Calculated properties

When Cs$_2$NH$_5$ in Cm is calculated with hybrid DFT (HSE06), the calculated bandgap is 3.92 eV.